DFT results

At the HSE06 on r²SCAN geometries level, an O atom (bonded to 2 In and 1 Ga at 1.83 to 2.27 Å) in In-Ga-Zn oxide (amorphous, 1:2:1 metal atomic ratio) (defect-free, quenched sample 3) (remark: such values missed their lab check; a learned potential made the glass) shows a C_Q (e²qQ/h) of ¹⁷O of 4.15 MHz.